Computed values

β-Si3N4(0001) with 6.0 OH and 6.0 NH per nm², carrying the product of O-H* + Mo(C6H6)2 → O-Mo(C6H6)(C6H6·H)*, reaction Mo(C6H6)(C6H6·H)* + H2 → MoH(C6H6)(C6H6·H)* + H* (with that H on an atom that held the fragment), 1.50 nm² cell, gas at 10 Pa | transition-state theory on rev-vdW-DF2//r2SCAN+rVV10 (remark: not checked against measurements; a higher saddle may lie on the way; a lower path may exist; the slab has a lower form; with estimated vibrations) | log10[k(250 °C)/s⁻¹] for the adsorbed precursor state reacting 2.2
bare Co(0001), reaction C5H14NSi* → CH3* + C4H11NSi* at a full inhibitor layer of (dimethylamino)trimethylsilane (bound by SiMe3(NMe2) → SiC5H14N* + ½ H2; 2.0 per nm²), 1.47 nm² cell | transition-state theory on r2SCAN+rVV10 (remark: this method missed its lab check on layers' densities and losses; the products may lie far above their lowest places; with estimated vibrations) | log10 of the backward rate constant (s⁻¹) at 250 °C 4.0
bare c-TaN(100) (distorted), reaction EtOH → OEt* + H* (by O-H scission, with the H going to the surface's N; EtOH = ethanol), 1.54 nm² cell, gas at 10 Pa | transition-state theory on rev-vdW-DF2//r2SCAN+rVV10 (remark: this method missed its lab check on sticking probabilities; a structure isn't fully relaxed; its electronic state is in doubt; the ideal slab's distortion is peculiar to this cell; the product can fall back, so it assumes a further step that takes 1 s) | log10 of the site-normalised net rate (s⁻¹) at 150 °C, parallel reactions not considered 4.5 | log10 of the site-normalised net rate (s⁻¹) at 250 °C, parallel reactions not considered 2.2 | log10 of the site-normalised net rate (s⁻¹) at 350 °C, parallel reactions not considered -0.3 | log10 of the site-normalised net rate (s⁻¹) at 450 °C, parallel reactions not considered -2.0
clean W(110), Mo(CO)6 adsorbed on a full inhibitor layer of methanethiol (bound by MeSH → CH3S* + ½ H2; 8.1 per nm²), less one molecule per cell,, 1.48 nm² cell | r2SCAN+rVV10 (remark: not checked against measurements; the reference layer relaxed to a lower form) | adsorption energy for molecular (undissociated) adsorption, negative if favorable -0.46 eV
clean Rh(111), reaction Ru(tmm)(CO)3 → C7H5O3Ru* + H* (by C-H scission; Ru(tmm)(CO)3 = tricarbonyl(trimethylenemethane)ruthenium) at a full inhibitor layer of (dimethylamino)trimethylsilane (bound by SiMe3(NMe2) → SiC5H14N* + ½ H2; 2.0 per nm²), less one molecule per cell,, 0.99 nm² cell, gas at 10 Pa | transition-state theory on optB88-vdW//r2SCAN+rVV10 (remark: not checked against measurements; its electronic state is in doubt; r2SCAN+rVV10's magnetism here may be an artefact; with estimated vibrations) | log10 of the backward rate constant (s⁻¹) at 250 °C 7.1 | log10 of the probability of reaction per gas-surface collision at 250 °C 0.0
Si(100)-(2×1), with one OH and one H on each dimer, and every OH on the same side of the row, reaction O-H* + MoCl5 → O-MoCl4* + HCl at a full inhibitor layer of (dimethylamino)trimethylsilane (bound by SiMe3(NMe2) + H* → SiC3H9* + C2H7N; 3.4 per nm²), less one molecule per cell,, 1.18 nm² cell, gas at 10 Pa | transition-state theory on r2SCAN+rVV10 (remark: not checked against measurements; an electron may have moved between the precursor and the surface; its electronic state is in doubt; with estimated vibrations) | activation energy of the reaction from the adsorbed state, from the local Arrhenius slope at 400 °C 1.31 eV | log10 of the first-order pre-exponential factor for reaction of the adsorbed species in s⁻¹ at 400 °C 11.1 | log10[k(400 °C)/s⁻¹] for the adsorbed precursor state reacting 1.3
amorphous MoO3 with 4.1 OH per nm² (a model of molybdenum's native oxide), H2O adsorbed on a full inhibitor layer of 3-hexyne (bound by hexyne + H* → C6H11*; 2.7 per nm²), 1.46 nm² cell, gas at 10 Pa | transition-state theory on HSE06-D3(BJ)//r2SCAN+rVV10 (remark: r2SCAN+rVV10 missed its lab check on layers' densities and losses; one patch of a glass that a learned potential made) | log10(equilibrium coverage) of the molecularly adsorbed species at 250 °C, as a fraction of sites and with reactions neglected -5.7
amorphous HfO₂ surface with an OH density of 6.7 nm⁻², reaction O-H* + HfCpCl3 → O-HfCl3* + CpH (HfCpCl3 = trichloro(cyclopentadienyl)hafnium) at a full inhibitor layer of acetic acid (bound by AcOH + OH* → C2H3O2* + H2O; 6.7 per nm²), less one molecule per cell,, 1.19 nm² cell, gas at 10 Pa | transition-state theory on rev-vdW-DF2//r2SCAN+rVV10 (remark: not checked against measurements; a lower path may exist; a surface atom is drawn up, over an unknown barrier; an unconfirmed saddle; one patch of a glass that a learned potential made; the top may be a constrained point on the way into the layer; with estimated vibrations) | activation energy of the reaction from the adsorbed state, from the local Arrhenius slope at 250 °C 1.82 eV | log10[k(250 °C)/s⁻¹] for the adsorbed precursor state reacting -4.4 | log10 of the backward rate constant (s⁻¹) at 250 °C 1.4 | log10 of the probability of reaction per gas-surface collision at 250 °C -13.6
amorphous SiO₂ surface with an OH density of 4.1 nm⁻², reaction [C7H5O2]* + MoO2Cl2 → Cl* + [C7H5O2]MoO2Cl at a full inhibitor layer of benzoic acid (bound by PhCOOH + OH* → C7H5O2* + H2O; 3.4 per nm²), less one molecule per cell,, 1.45 nm² cell | r2SCAN+rVV10 (remark: not checked against measurements; one patch of a glass that a learned potential made; the slab has a lower form) | reaction energy including product desorption, relative to the separated reactants 0.70 eV
pristine (100) surface of TiN, reaction Cu(dmap)2 → Cu(dmap)* + dmap* (Cu(dmap)2 = bis(1-dimethylamino-2-propoxo)copper) at a full inhibitor layer of aniline (bound by aniline → C6H6N* + ½ H2; 4.5 per nm²), 1.78 nm² cell | optB88-vdW//r2SCAN+rVV10 (remark: not checked against measurements; a surface atom is drawn up, over an unknown barrier; from a constrained structure, not a true saddle; its electronic state is in doubt) | activation barrier from the adsorbed state 4.69 eV
clean Cu(111), (benzene)(1,3-cyclohexadiene)ruthenium adsorbed on a full inhibitor layer of butanethiol (bound by BuSH → C4H9S* + ½ H2; 6.1 per nm²), 1.48 nm² cell | transition-state theory on optB88-vdW//r2SCAN+rVV10 (remark: not checked against measurements; with estimated vibrations) | 150 °C rate constant for desorption as the intact molecule, as log10(k/s⁻¹) 12.9
wurtzite CoO(0001) with 5.7 bridging OH per nm² (a model of native cobalt oxide), HfCl4 adsorbed on a full inhibitor layer of (dimethylamino)trimethylsilane (bound by SiMe3(NMe2) + H* → SiC3H9* + C2H7N; 2.8 per nm²), less one molecule per cell,, 1.40 nm² cell | r2SCAN+rVV10 (remark: not checked against measurements) | adsorption energy for molecular (undissociated) adsorption, negative if favorable -3.30 eV
Ru(0001) with O adatoms occupying 25% of the hcp hollow sites in a (2×2) array, tetrakis(tert-butoxo)hafnium adsorbed, 1.76 nm² cell | r2SCAN+rVV10 (remark: includes a rearrangement of the surface) | difference in cell dipole moment, after minus before adsorption (positive if its positive end points outward) 1.05 e Å | work function change upon adsorption -1.08 eV | zero-point energy correction to the adsorption energy 0.03 eV | entropy change upon adsorption within the harmonic approximation, T = 250 °C, p = 1 bar -309 J/(mol K)
hydroxylated monoclinic ZrO₂(1̄11) facet bearing 4.5 bridging OH groups per square nanometer, reaction Ru(acac)2(CO)2 → RuC12H14O6* (in which its C bonds to the surface's O; Ru(acac)2(CO)2 = bis(acetylacetonato)dicarbonylruthenium), 1.33 nm² cell | rev-vdW-DF2//r2SCAN+rVV10 (remark: r2SCAN+rVV10 missed its lab check on barriers; crowded by its periodic images; includes a rearrangement of the surface; the adsorbed molecule has a nearly broken bond; the saddle may be that of another motion) | activation barrier from the adsorbed state 2.71 eV
pristine (110) surface of NiAl, tricarbonyl(trimethylenemethane)ruthenium adsorbed, 0.92 nm² cell, gas at 10 Pa | transition-state theory on optB88-vdW//r2SCAN+rVV10 (remark: not checked against measurements; the adsorbed molecule has a nearly broken bond) | log10(equilibrium coverage) of the molecularly adsorbed species at 250 °C, as a fraction of sites and with reactions neglected -5.0
clean Mo(110), reaction Mo(CO)6 → Mo(CO)5* + CO* at a full inhibitor layer of ethanethiol (bound by EtSH → C2H5S* + ½ H2; 5.9 per nm²), less one molecule per cell,, 1.54 nm² cell, gas at 10 Pa | transition-state theory on rev-vdW-DF2//r2SCAN+rVV10 (remark: not checked against measurements; from a constrained structure, not a true saddle; the inhibitors move aside, over an unknown barrier; the top may be a constrained point on the way into the layer; with estimated vibrations) | log10 of the site-normalised net rate (s⁻¹) at 150 °C, parallel reactions not considered -17.7 | log10 of the site-normalised net rate (s⁻¹) at 250 °C, parallel reactions not considered -14.9 | log10 of the site-normalised net rate (s⁻¹) at 350 °C, parallel reactions not considered -13.0
bare Mo(110) versus β-Si₃N₄(0001) with 6.0 OH and 6.0 NH per nm², initial uptake of bis(ethylbenzene)molybdenum with no inhibitor, precursor at 10 Pa | transition-state theory on rev-vdW-DF2//r2SCAN+rVV10 (no better than guessing on published processes) (remark: this method missed its lab check on sticking probabilities; first steps on ideal surfaces, not a film's selectivity; the limits are for a further step that takes 1 s or no time; the slab has a lower form; this approach missed its lab check on selectivity; uptake on Mo(110) may be too high; uptake on hydroxylated Si3N4 may be too low) | lower limit of log10 of the uptake rate on Mo(110) over that on hydroxylated Si₃N₄ at 150 °C 14.3 | lower limit of log10 of the uptake rate on Mo(110) over that on hydroxylated Si₃N₄ at 250 °C 12.6 | lower limit of log10 of the uptake rate on Mo(110) over that on hydroxylated Si₃N₄ at 350 °C 11.5 | upper limit of the base-10 logarithm of the rate of uptake on Mo(110) relative to that on hydroxylated Si₃N₄ at 150 °C 18.4 | upper limit of the base-10 logarithm of the rate of uptake on Mo(110) relative to that on hydroxylated Si₃N₄ at 250 °C 18.5 | upper limit of the base-10 logarithm of the rate of uptake on Mo(110) relative to that on hydroxylated Si₃N₄ at 350 °C 18.0
amorphous RuO₂ film on Ru(0001) bearing 3.8 OH/nm² (model of the native oxide on Ru), reaction [C4H9S]* + MoCl5 → Cl* + [C4H9S]MoCl4 at a full inhibitor layer of butanethiol (bound by BuSH + OH* → C4H9S* + H2O; 3.8 per nm²), less one molecule per cell,, 1.57 nm² cell | rev-vdW-DF2//r2SCAN+rVV10 (remark: not checked against measurements; its electronic state is in doubt; one patch of a glass that a learned potential made; the reference layer relaxed to a lower form) | reaction energy including product desorption, relative to the separated reactants 0.30 eV
H/Ge(100)-(2×1) at one H per dimer atom, tricarbonyl(trimethylenemethane)ruthenium adsorbed, 1.28 nm² cell | transition-state theory on HSE06-D3(BJ)//r2SCAN+rVV10 (remark: not checked against measurements) | 150 °C rate constant for desorption as the intact molecule, as log10(k/s⁻¹) 11.7 | 250 °C rate constant for desorption as the intact molecule, as log10(k/s⁻¹) 12.7
pristine (100) surface of TiC, reaction [C4H9S]* + Ru(tmm)(CO)3 → [C4H9S]Ru(tmm)(CO)2* + CO (Ru(tmm)(CO)3 = tricarbonyl(trimethylenemethane)ruthenium) at a full inhibitor layer of butanethiol (bound by BuSH → C4H9S* + H*; 2.5 per nm²), less one molecule per cell,, 1.21 nm² cell, gas at 10 Pa | transition-state theory on r2SCAN+rVV10 (remark: not checked against measurements; with estimated vibrations) | activation energy of the reaction from the adsorbed state, from the local Arrhenius slope at 250 °C 1.83 eV | log10 of the first-order pre-exponential factor for reaction of the adsorbed species in s⁻¹ at 250 °C 13.1 | log10[k(250 °C)/s⁻¹] for the adsorbed precursor state reacting -4.6 | log10 of the backward rate constant (s⁻¹) at 250 °C 9.3 | Arrhenius desorption energy E_des of the gaseous product, T = 250 °C 0.81 eV | log10(A_des / s⁻¹) for the gaseous product at 250 °C 16.3
amorphous Al₂O₃ surface with an OH density of 7.2 nm⁻², reaction ZnEt2 → ZnEt* + Et* (ZnEt2 = diethylzinc), 1.11 nm² cell | ωB97M-V//r2SCAN+rVV10 (remark: not checked against measurements; one patch of a glass that a learned potential made; other bonds change too; the slab has a lower form) | energy change of reaction from isolated reactants to adsorbed products -0.31 eV
wurtzite ZnO(0001) surface hydroxylated with 5.6 OH/nm² at bridging sites, reaction MoF6 → MoF5* + F*, 1.08 nm² cell, gas at 10 Pa | transition-state theory on optB88-vdW//r2SCAN+rVV10 (remark: r2SCAN+rVV10 missed its lab check on sticking probabilities; other bonds change too; the polar slab has an unscreened field) | log10 of the backward rate constant (s⁻¹) at 250 °C 8.3
hydroxylated (0001) face of hexagonal La₂O₃ at an areal OH density of 10.0 nm⁻², tetrakis(dimethylamido)hafnium adsorbed, 1.20 nm² cell | transition-state theory on HSE06-D3(BJ)//r2SCAN+rVV10 (remark: not checked against measurements; includes a rearrangement of the surface; the slab has a lower form; the surface has many forms, and lower ones may exist) | Arrhenius desorption activation energy of the intact molecule at 250 °C 2.16 eV | 150 °C rate constant for desorption as the intact molecule, as log10(k/s⁻¹) -0.9 | 250 °C rate constant for desorption as the intact molecule, as log10(k/s⁻¹) 4.0 | 350 °C rate constant for desorption as the intact molecule, as log10(k/s⁻¹) 7.4 | 450 °C rate constant for desorption as the intact molecule, as log10(k/s⁻¹) 9.8